Relaxed structures from a DFT study of these cases:
- H2 adsorbed on amorphous WO3 with 4.1 OH per nm² (a model of tungsten's native oxide), carrying the product of O-H* + Ru(dmpd)2 → O-Ru(dmpd)* + Hdmpd
- the reaction Ru(dmpd)* + H2 → RuH* + Hdmpd on amorphous WO3 with 4.1 OH per nm² (a model of tungsten's native oxide), carrying the product of O-H* + Ru(dmpd)2 → O-Ru(dmpd)* + Hdmpd
- the reaction Ru(dmpd)* + H2 → RuH(dmpd)* + H* (with that H on an atom that held the fragment) on amorphous WO3 with 4.1 OH per nm² (a model of tungsten's native oxide), carrying the product of O-H* + Ru(dmpd)2 → O-Ru(dmpd)* + Hdmpd

They can include metastable forms and reference structures, such as a clean host or a free molecule. Learned potentials proposed many of the starting structures, and made any amorphous part.

A slab (C7H18O75RuW24), relaxed in r2SCAN+rVV10 with the first 41 atoms held:
125
Lattice="13 0 0 -6.5 11.2583 0 0 0 30" pbc="T T F"
O 9.265 6.312 6
O 4.03 7.802 6.834
O 5.082 1.396 6.901
O 6.802 7.093 6.996
W 8.525 6.497 7.505
O 9.619 2.319 7.848
W 5.19 7.299 7.954
O -4.59 11.031 8.09
O 8.461 4.839 8.161
O -3.351 7.589 8.39
W 5.209 1.922 8.495
O -0.436 8.037 8.542
O 4.078 3.421 8.591
O 6.772 2.964 8.651
O 0 2.267 8.779
O 4.562 5.848 8.786
O 1.914 5.646 9.039
W 8.707 3.062 9.056
O 5.324 8.605 9.173
O 6.236 0.538 9.312
O -2.498 9.728 9.434
O 3.776 1.086 9.534
O 7.17 6.813 9.628
W -1.751 8.041 9.59
W 3.144 4.679 9.686
W -3.952 10.958 9.659
O -5.116 9.355 10.006
O -2.032 6.262 10.066
O 8.383 1.628 10.191
O 9.856 3.882 10.182
O 2.038 3.284 10.321
W 0.402 2.379 10.408
O 1.269 0.734 10.642
W 6.707 8.163 10.662
O -0.513 4.042 10.75
W 7.045 0.512 11.014
O 11.819 1.503 11.228
O 2.555 7.682 11.188
O 1.342 10.29 11.179
O 3.686 5.254 11.292
O -0.996 8.367 11.286
O 5.695 9.822 11.371
W -1.938 4.919 11.478
O 5.248 7.286 11.63
O 5.372 0.198 11.742
O -3.501 10.409 11.783
O 9.209 5.731 11.948
O 7.694 7.852 12.201
W 5.098 11.246 12.227
O -1.006 6.118 12.448
W 3.579 7.036 12.361
O 7.254 1.657 12.525
O 3.239 1.688 12.68
O 3.442 10.983 12.724
O 10.63 3.773 12.799
O 0.605 2.834 12.945
W 3.89 0.141 12.957
W -0.72 8.163 13.161
W 8.792 6.761 13.335
O -2.739 7.751 13.287
O 1.004 8.674 13.379
O 2.367 5.986 13.49
O 3.571 8.439 13.583
O 12.545 0.073 13.7
O -1.361 9.706 13.657
O 7.236 5.838 14.026
O 4.638 5.854 14.109
O 5.324 0.92 14.238
W 6.818 1.89 14.335
O 8.608 2.888 14.373
O 6.07 3.47 14.412
O 7.946 0.012 14.478
O 9.708 5.534 14.54
W 2.399 9.767 14.453
O -3.682 10.881 14.542
W 0.684 3.242 14.623
O 2.564 3.494 14.806
W 10.129 3.699 14.847
O -0.671 7.158 14.814
O 8.241 8.153 14.843
O -0.942 4.056 14.888
H -1.441 6.571 14.906
O 10.854 1.821 15.004
W 3.057 5.312 15.122
O 3.976 10.437 15.329
W 6.076 5.469 15.403
H 0.45 5.817 15.427
O 0.39 1.767 15.59
O 1.076 5.071 15.571
W -4.616 9.748 15.613
W 11.768 0.447 15.769
O 1.82 8.99 15.876
O 6.744 10.408 16.058
O 4.437 4.678 16.184
O 2.876 6.741 16.246
H 2.307 7.564 16.209
O 7.073 1.812 16.261
O 6.139 6.916 16.29
H 7.586 1.095 16.647
H 7.183 3.481 16.603
O 9.881 3.945 16.569
O 7.167 4.472 16.64
H 9.085 6.254 16.626
O -3.739 9.516 17.055
O 11.446 0.706 17.416
H 9.142 6.673 17.36
Ru 8.823 5.093 17.974
H -1.377 3.311 18.665
H 5.474 4.875 18.804
H -1.604 5.65 18.912
H 6.814 6.788 18.959
H 6.112 3.251 19.108
H 10.377 2.176 19.175
C -2.611 5.585 19.316
C 10.881 3.104 19.436
C 7.675 6.255 19.353
C 6.093 4.278 19.474
C 9.939 4.259 19.587
C 7.467 4.87 19.608
C 8.556 3.96 19.802
H 8.298 2.908 19.883
H -2.877 6.425 19.943
H 8.32 6.865 19.971
H -1.583 2.956 20.378
H 5.613 4.281 20.457

A slab (C7H16O75RuW24), relaxed in r2SCAN+rVV10 with the first 41 atoms held:
123
Lattice="13 0 0 -6.5 11.2583 0 0 0 30" pbc="T T F"
O 9.265 6.312 6
O 4.03 7.802 6.834
O 5.082 1.396 6.901
O 6.802 7.093 6.996
W 8.525 6.497 7.505
O 9.619 2.319 7.848
W 5.19 7.299 7.954
O -4.59 11.031 8.09
O 8.461 4.839 8.161
O -3.351 7.589 8.39
W 5.209 1.922 8.495
O -0.436 8.037 8.542
O 4.078 3.421 8.591
O 6.772 2.964 8.651
O 0 2.267 8.779
O 4.562 5.848 8.786
O 1.914 5.646 9.039
W 8.707 3.062 9.056
O 5.324 8.605 9.173
O 6.236 0.538 9.312
O -2.498 9.728 9.434
O 3.776 1.086 9.534
O 7.17 6.813 9.628
W -1.751 8.041 9.59
W 3.144 4.679 9.686
W -3.952 10.958 9.659
O -5.116 9.355 10.006
O -2.032 6.262 10.066
O 8.383 1.628 10.191
O 9.856 3.882 10.182
O 2.038 3.284 10.321
W 0.402 2.379 10.408
O 1.269 0.734 10.642
W 6.707 8.163 10.662
O -0.513 4.042 10.75
W 7.045 0.512 11.014
O 11.819 1.503 11.228
O 2.555 7.682 11.188
O 1.342 10.29 11.179
O 3.686 5.254 11.292
O -0.996 8.367 11.286
O 5.695 9.824 11.366
W -1.935 4.925 11.473
O 5.246 7.288 11.631
O 5.368 0.186 11.74
O -3.507 10.405 11.783
O 9.214 5.728 11.957
O 7.694 7.838 12.201
W 5.104 11.245 12.229
O -1.003 6.121 12.445
W 3.578 7.037 12.362
O 7.226 1.665 12.515
O 3.239 1.685 12.677
O 3.45 10.979 12.728
O 10.648 3.767 12.792
W 3.888 0.137 12.954
O 0.593 2.854 12.952
W -0.719 8.165 13.161
W 8.797 6.756 13.349
O -2.739 7.75 13.297
O 1.003 8.673 13.377
O 2.377 5.983 13.49
O 3.57 8.439 13.586
O 12.561 0.059 13.696
O -1.362 9.707 13.661
O 4.647 5.844 14.119
O 7.248 5.829 14.057
O 5.316 0.922 14.247
W 6.814 1.887 14.334
O 8.605 2.882 14.286
O 6.077 3.471 14.444
O 7.945 0.015 14.464
O 9.718 5.519 14.538
W 2.403 9.772 14.452
O -3.695 10.878 14.536
W 0.675 3.255 14.632
O 2.556 3.498 14.818
W 10.117 3.674 14.808
O -0.67 7.15 14.809
O 10.861 1.811 14.934
O -0.954 4.059 14.918
H -1.442 6.561 14.884
O 8.241 8.156 14.853
W 3.061 5.313 15.129
O 3.972 10.445 15.337
W 6.075 5.478 15.424
H 0.452 5.837 15.411
O 0.388 1.772 15.589
O 1.073 5.087 15.567
W -4.627 9.755 15.616
W 11.768 0.461 15.763
O 1.816 8.997 15.872
O 6.732 10.419 16.072
O 7.128 1.829 16.248
O 4.433 4.68 16.197
O 2.879 6.75 16.241
H 2.305 7.569 16.21
O 6.094 6.945 16.274
O 9.807 3.807 16.541
H 7.715 1.167 16.626
H 7.176 3.485 16.623
O 7.146 4.477 16.72
H -1.762 6.214 17.121
O -3.74 9.547 17.056
O 11.417 0.784 17.392
Ru 8.863 5.056 17.847
C -2.488 6.346 17.922
H -0.854 4.255 17.997
H -2.777 7.377 18.074
H 6.847 6.869 18.552
H 8.496 7.617 18.654
C 7.899 6.723 18.773
C -1.251 4.402 19.002
C -2.382 5.39 18.974
H -1.558 3.431 19.392
H -0.438 4.786 19.626
C 8.188 5.723 19.733
H 6.153 5.071 19.894
C 9.51 5.166 19.85
H 9.594 4.29 20.488
C 7.08 5.018 20.466
H 7.315 3.97 20.661
H 6.901 5.509 21.427

A slab (H6O75RuW24), relaxed in r2SCAN+rVV10 with the first 41 atoms held:
106
Lattice="13 0 0 -6.5 11.2583 0 0 0 30" pbc="T T F"
O 9.265 6.312 6
O 4.03 7.802 6.834
O 5.082 1.396 6.901
O 6.802 7.093 6.996
W 8.525 6.497 7.505
O 9.619 2.319 7.848
W 5.19 7.299 7.954
O -4.59 11.031 8.09
O 8.461 4.839 8.161
O -3.351 7.589 8.39
W 5.209 1.922 8.495
O -0.436 8.037 8.542
O 4.078 3.421 8.591
O 6.772 2.964 8.651
O 0 2.267 8.779
O 4.562 5.848 8.786
O 1.914 5.646 9.039
W 8.707 3.062 9.056
O 5.324 8.605 9.173
O 6.236 0.538 9.312
O -2.498 9.728 9.434
O 3.776 1.086 9.534
O 7.17 6.813 9.628
W -1.751 8.041 9.59
W 3.144 4.679 9.686
W -3.952 10.958 9.659
O -5.116 9.355 10.006
O -2.032 6.262 10.066
O 8.383 1.628 10.191
O 9.856 3.882 10.182
O 2.038 3.284 10.321
W 0.402 2.379 10.408
O 1.269 0.734 10.642
W 6.707 8.163 10.662
O -0.513 4.042 10.75
W 7.045 0.512 11.014
O 11.819 1.503 11.228
O 2.555 7.682 11.188
O 1.342 10.29 11.179
O 3.686 5.254 11.292
O -0.996 8.367 11.286
O 5.692 9.822 11.373
W -1.939 4.934 11.465
O 5.239 7.284 11.627
O 5.372 0.196 11.739
O -3.5 10.411 11.778
O 9.214 5.741 11.935
O 7.676 7.823 12.2
W 5.101 11.246 12.23
O -1.006 6.116 12.443
W 3.578 7.039 12.36
O 7.243 1.668 12.518
O 3.238 1.696 12.661
O 3.444 10.988 12.731
O 10.622 3.771 12.8
W 3.885 0.149 12.951
O 0.605 2.837 12.952
W -0.72 8.179 13.166
O -2.741 7.783 13.259
W 8.82 6.757 13.352
O 1.007 8.676 13.379
O 2.399 5.975 13.5
O 3.571 8.444 13.584
O 12.549 0.071 13.701
O -1.351 9.725 13.664
O 7.278 5.811 14.093
O 5.316 0.936 14.229
O 4.669 5.879 14.159
W 6.826 1.879 14.334
O 8.616 2.87 14.346
O 7.94 0.013 14.469
O 6.095 3.468 14.459
O 9.756 5.548 14.491
W 2.407 9.772 14.454
O -3.697 10.895 14.525
W 0.7 3.237 14.631
O 2.576 3.496 14.803
W 10.157 3.676 14.771
O -0.687 7.168 14.805
O 8.247 8.163 14.832
O -0.927 4.052 14.905
H -1.46 6.584 14.906
O 10.868 1.823 15.001
W 3.07 5.313 15.146
O 3.974 10.448 15.339
W 6.087 5.463 15.432
H 0.46 5.803 15.466
O 0.403 1.759 15.592
O 1.092 5.062 15.591
W -4.617 9.757 15.605
W 11.778 0.449 15.785
O 1.822 8.996 15.874
O 6.739 10.409 16.072
O 4.432 4.666 16.207
H 2.306 7.57 16.224
O 7.075 1.777 16.264
O 2.878 6.75 16.254
O 6.179 6.886 16.351
O 9.801 3.998 16.504
H 7.531 1.027 16.657
H 7.011 3.367 16.693
O 7.065 4.362 16.772
O -3.716 9.548 17.031
H 8.873 6.253 17.205
O 11.438 0.742 17.421
Ru 8.715 4.828 17.785
